When a neutral N vacancy in Zr2AlN in P63/mmc (32-atom cell) is calculated with GGA-PBEsol, the DOS within ~0.4 eV of EF is 0.501 states/eV per atom.